Compound & Symmetry & System & Method & ΔEf [eV] \\
\hline
CaMn2Ge2 & #139 & neutral vacancy on the Ge sublattice (V_Ge), Ge-rich chemical potentials & r²SCAN & 2.0 \\
α-SnWO4 & - & neutral vacancy on the O sublattice (V_O), Wyckoff position 8e at (0.1, 0.1, 0.9), O-rich limit & r²SCAN & 4.4 \\